Computed values

[HSE06] monoclinic HfO2 [P21/c], Nb on Hf's site next to Si on Hf's site, net spin 1 μB at charge 0 and 2 μB at charge -1, in a metastable form at charge 0: transition level above valence band (0/-1) = 4.35 eV, transition level below conduction band (0/-1) = 1.37 eV